First-principles data

| crystal | space group | system | theory | remark | result |
|---|---|---|---|---|---|
| low quartz (silicon(IV) oxide) | - | Ge$_\text{Si}$ center, M$_{tot}$ = 0 μ_B at q = 0, M$_{tot}$ = 1 μ_B at q = -1 | r²SCAN | the same atoms are lower as another defect; one vibration describes it poorly; such barriers missed their lab check, and real ones can be far lower | classical hole capture barrier at charge -1 from the configuration coordinate diagram 2.47 eV |
| beta-Si3N4 | P63/m | Si on N's site, on the N site with 3 Si neighbours at a mean 1.73 Å, net spin 0 μB at charge +1 and 1 μB at charge 0 | HSE06 | one charge is never the lowest (negative U); such barriers missed their lab check, and real ones can be far lower | classical electron capture barrier at charge +1 from the configuration coordinate diagram 0.40 eV; Marcus activation energy for electron capture by the defect in charge state +1 0.11 eV |
| monoclinic HfO2 | P21/c | Se on O's site, on the O site with 3 Hf neighbours at a mean 2.08 Å, net spin 0 μB at charge +2 and 1 μB at charge +1 | DD-r2SCAN | it has rearranged away from the named sites; a lower electronic state was found; one charge is never the lowest (negative U); the host also self-traps holes; such barriers missed their lab check, and real ones can be far lower | classical hole capture barrier at charge +1 from the configuration coordinate diagram 0.17 eV; Marcus barrier for hole capture in charge state +1 0.07 eV |
| wurtzite GaN | P63mc | Mo on Ga's site, net spin 1 μB at charge +2 and 2 μB at charge +1 | HISS | from an extrapolated curve; such barriers missed their lab check, and real ones can be far lower | classical hole capture barrier at charge +1 from the configuration coordinate diagram 0.16 eV |
| alpha-aluminum(III) oxide | - | Ir$_\text{Al}$ center, M$_{tot}$ = 1 μ_B at q = -1, M$_{tot}$ = 2 μ_B at q = -2 | DD-r2SCAN | one charge is never the lowest (negative U); the spin is unsure; such barriers missed their lab check, and real ones can be far lower | classical electron capture barrier at charge -1 from the configuration coordinate diagram 0.00 eV; Marcus activation energy for electron capture by the defect in charge state -1 0.00 eV |
| zinc-blende SiGe | - | Pd$_\text{Si}$ center, ordered compound, not a random alloy, M$_{tot}$(q = -1) = 1 μB, M$_{tot}$(q = -2) = 0 μB | DD-r2SCAN | the spin is unsure; such barriers missed their lab check, and real ones can be far lower | classical electron capture barrier at charge -1 from the configuration coordinate diagram 0.01 eV; Marcus activation energy for electron capture by the defect in charge state -1 0.01 eV; Marcus barrier for hole capture in charge state -2 1.65 eV |
| beta-gallium sesquioxide | No. 12 | Te$_\text{O}$ center, at the O site with 3 Ga neighbors (average distance 1.91 Å), spin moment 1 μB in the +1 charge state and 0 μB in the 0 charge state | DD-r2SCAN | one charge is never the lowest (negative U); such barriers missed their lab check, and real ones can be far lower | classical electron capture barrier at charge +1 from the configuration coordinate diagram 0.64 eV; Marcus activation energy for electron capture by the defect in charge state +1 0.69 eV |
| diamond cubic elemental silicon | No. 227 | (Vac$_\text{Si}$ + Sn$_\text{Si}$) complex, M$_{tot}$ = 1 μ_B at q = +1, M$_{tot}$ = 2 μ_B at q = 0 | HISS | it has rearranged away from the named sites; the spin is unsure; the carrier changes its orbital on the way; from an extrapolated curve; such barriers missed their lab check, and real ones can be far lower | classical hole capture barrier at charge 0 from the configuration coordinate diagram 0.24 eV |